DFT results

| Crystal | Symmetry | System | Theory | Remark | Result |
|---|---|---|---|---|---|
| reaction AlH3(N(CH3)3)* → AlH2(N(CH3)3)* + H* on Al-terminated θ-CuAl2(001) precovered with 1.1 iPr-amd per nm² | - | 1.83 nm² cell, iPr-amd: N,N'-diisopropylacetamidinate | RPBE//rev-vdW-DF2 | the saddle is mainly another motion than the bond's breaking | activation energy from the adsorbed reactant 0.63 eV; ETS − E(gas-phase reactant) 0.21 eV |
| zinc-blende AlAs | F-43m, cubic | Be dopant on an Al site next to an O dopant on an As site, charge 0, atom: Al with 1 O at 1.92 Å and 3 As at 2.46 to 2.52 Å, 1.9 Å from the defect | PBEsol ΔSCF on r²SCAN geometries | such values missed their lab check, which had only other elements; one k-point can split like atoms by about 0.3 eV | Al 2p binding energy shift with respect to the pristine bulk 0.86 eV |
| ordered Hf0.5Zr0.5O2 | Pc, monoclinic | C dopant on an O site next to interstitial H, 2Hf+1Zr-coordinated O site (mean 2.11 Å), net spin polarization 1 μB in the 0 charge state and 0 μB in the -1 charge state, -1 state taken in its metastable configuration | HISS | one charge is never the lowest (negative U) | generalised configuration coordinate offset ΔQ between the 0 and -1 charge states 2.71 amu^½ Å; largest atomic displacement between the 0 and -1 charge states 0.37 Å |
| the aqueous cleavage of the Zr-O bond of Zr(OH)2F-OZr(OH)3 (a cluster model of ZrO2) by HCl | - | 3 further explicit waters, etchant at 1 mol/L, its parts already together, a path on which the metal first binds the new group | LC-ωPBE-D3(BJ)/SMD//B3LYP-D4 | this method missed its lab check; the metal has fewer neighbors than in many solids, so may react far more easily than its film; the metal may hold too few waters; ωB97M-V's barriers on metals are below measured ones; forms with a further bridge, which can be much lower, were left out | effective activation Gibbs energy at 25 °C (maximum rise above the lowest preceding minimum, reactants and off-path minima included) 52.8 kJ/mol |
| baddeleyite-type HfO2 | - | N dopant on an O site, CN = 3 O site, charge +4, 1 unpaired electron, N relaxed away from the lattice site (vacancy plus neighbouring interstitial-like), free-carrier scattering neglected, direction average | PBEsol (partly with r²SCAN force constants) + T-matrix and Boltzmann transport | the same calculation in r2SCAN missed its lab check on dopants that give free carriers; the defect's scattering is probably a little low; leaves out scattering by the defect's spin or reorientation; the host's anharmonic force constants fit less well than usual | kL (300 K, defect conc. 1e17 cm⁻³) 13.1 W/m-K; lattice component of the thermal conductivity at room temperature with 1 × 10¹⁸ defects per cm³ 13.1 W/m-K; lattice heat conductivity for 1 × 10¹⁹ defects per cubic centimeter at room temperature 12.5 W/m-K; phononic thermal conductivity at room temperature with 1 × 10²⁰ defects per cubic centimeter 9.53 W/m-K; lattice thermal conductivity (LTC) with 1 × 10^21 defects/cm^3 at room temperature 4.55 W/m-K |
| the second intermediate in the aqueous cleavage of the Si-O bond of SiF3-OSi(OH)3 (a cluster model of SiO2) by OH⁻ | - | 6 further explicit waters, etchant at 1 mol/L, associative path; at this point: adduct | ωB97M-V/SMD//B3LYP-D4 | - | Wiberg bond order between the central Si and the leaving O 0.68; intrinsic atomic orbital (IAO) charge on the Si center 1.99 e; intrinsic atomic orbital (IAO) charge of the departing oxygen -1.03 e |
| 4H-SiC | P63mc, hexagonal | Si-on-C antisite next to a vacant C site, hk configuration on C sites, total magnetic moment 0 μ_B for q = 0 and 1 μ_B for q = -1 | r2SCAN meta-GGA | such values missed their lab check | structural relaxation energy of the q = 0 state from the atomic positions of the q = -1 state 0.51 eV; mean number of phonons emitted (Huang–Rhys factor) on relaxing in charge state 0 from the charge -1 geometry 12; ħω_eff, charge state q = 0, along the 0/-1 configuration coordinate 39 meV; structural relaxation energy of the q = -1 state from the atomic positions of the q = 0 state 0.48 eV; mean number of phonons emitted (Huang–Rhys factor) on relaxing in charge state -1 from the charge 0 geometry 11; ħω_eff, charge state q = -1, along the 0/-1 configuration coordinate 38 meV |
| an antiparallel bilayer of GaSe-type InS on SnSe2 sliding from AbC AccA to AbC BaaB stacking | - | sites lettered from the bottom, anions in capitals, strained to a common lattice | DFT-LDA | not checked against measurements | in-plane lattice constant 3.788 Å; change in the vacuum-to-vacuum electric potential difference, top minus bottom -68.7 mV; switchable 2D polarisation (half the magnitude of the change in vertical dipole per unit area) 0.304 pC/m; ΔE_slide out of AbC AccA stacking 20.97 meV per unit cell; area-normalized sliding barrier for sliding away from AbC AccA stacking 1.688 meV/Å^2; energy barrier to sliding out of AbC BaaB stacking 14.77 meV per unit cell |